DFT results

[r2SCAN+D3(BJ)] Zr2TiVS8 [P-3m1]: formation energy per atom = -1.54 eV atom⁻¹
[DFT-r2SCAN] Be₂CdTe₃ [I4/mmm, #139]: formation energy per atom = 0.04 eV atom⁻¹
[DFT-PBEsol] Cu₄S₃ [I4₁/amd, #141]: formation energy per atom = -0.05 eV atom⁻¹
[HSE06+D3(BJ)] TiZr₃S₄Se₄ [P3m1, #156]: formation energy per atom = -1.44 eV atom⁻¹
[DFT-r2SCAN] ScIrCoB2 [I-4m2]: formation energy per atom = -0.68 eV atom⁻¹
[DFT-r2SCAN] Na₂ZnSiTe₄ [I4̄, #82]: formation energy per atom = -0.62 eV atom⁻¹
[WC] cupric sulfate [C2/c, #15] (remark: doubtful: it includes the strain energy of another functional's geometry): formation energy per atom = -1.09 eV atom⁻¹ [measured: CuSO4 (orthorhombic, Pnma): formation enthalpy -769.9 kJ/mol, or -1.33 eV/atom (298 K)]
[DFT-HSE06] ZrV₂SiC₄ [P3m1, #156] (remark: doubtful: it includes the strain energy of another functional's geometry): formation energy per atom = -0.03 eV atom⁻¹
[DFT-HSE06] Ga₃NAs₂ [P3m1, #156] (remark: doubtful: it includes the strain energy of another functional's geometry): formation energy per atom = -0.18 eV atom⁻¹
[DFT-PBEsol] Cu₃AuZn [C2/c, #15]: formation energy per atom = -0.08 eV atom⁻¹
[DFT-PBEsol] Hf₃Fe₂Cu [P4/mmm, #123]: formation energy per atom = -0.28 eV atom⁻¹
[DFT (LDA)] Nb₃WAl₂C₂ [P3m1, #156] (remark: doubtful: it includes the strain energy of another functional's geometry): formation energy per atom = -0.46 eV atom⁻¹
[r2SCAN+SOC] Lu3Zn4Si2 [P-62m]: formation energy per atom = -0.59 eV atom⁻¹
[DFT-HSE06] ordered Mo₀.₅W₀.₅C [P6̄m2, #187]: formation energy per atom = -0.20 eV atom⁻¹
[WC] Cd2ZnSe2Te [P3m1] (remark: doubtful: it includes the strain energy of another functional's geometry): formation energy per atom = -0.43 eV atom⁻¹
[DFT-r2SCAN] Pt₄CoAl₅ [P4/mmm, #123]: formation energy per atom = -0.90 eV atom⁻¹